DFT results

crystal & symmetry & method & electron-phonon coupling λ & lab value \\
\hline
AgAu3Bi2 & R-3m & linear response in PBEsol & 0.51 & - \\
rock-salt SnP & Fm-3m & linear response in PBEsol & 0.46 & - \\
TaC & P63/mmc & linear response in PBEsol & 0.29 & TaC (Fm-3m): electron–phonon coupling constant = 0.62 \\
Li2CdB2 & P-6m2 & linear response in r2SCAN & 0.57 & - \\